BaMn2P2O [P4/mmm] by DFT (PBEsol) => longitudinal speed of sound in a polycrystal 4.917 km/s, transverse speed of sound in a polycrystal 2.927 km/s, elastic Debye temperature 382.6 K
nickel cobalt antimonide Ni6CoSb [P-6m2] by DFT (PBEsol) => net magnetic moment 0.47 μB per atom